DFT results

GLLB-SC gives GeTiO4 (Cmmm, No. 65) a theoretical band gap of 3.1 eV.